Simulation summary

| formula | symmetry | system | theory | remark | result |
|---|---|---|---|---|---|
| defect chalcopyrite zinc thiogallate | - | - | BEEF-vdW | - | theoretical lowest direct band-gap energy E_dir 2.333 eV |
| BaMgCu2P2 | P-3m1 | +1% biaxial strain in the (11-20) plane | r2SCAN meta-GGA | - | DOS within ~0.2 eV of EF 0.088 states/eV per atom; E(ε) − E(0) 1.810 meV atom⁻¹; avg. in-plane stress (+ = tension) 1.506 GPa |
| PtCaBr6 | R-3 | - | r2SCAN meta-GGA | - | hole effective mass mh* harmonically averaged over directions 1.816 m_e |
| AuLi2As | Cmcm | - | GGA-PBEsol | without LO-TO splitting | highest-frequency Γ mode without LO–TO splitting 394 cm⁻¹ |